| crystal | case | method | remark | enthalpy of activation at 298 K (doublet pathway, from separated reactants) [kJ mol⁻¹] |
|---|---|---|---|---|
| gas-phase abstraction Pt(acac)2 + H → Pt(CH3C(O)CHC(CH2)O)(acac) + H2 | acac: acetylacetonate | PW6B95-D3(BJ)//ωB97X-D3(BJ) | the same calculation in ωB97M-V missed its lab check on activation energies | 19.0 |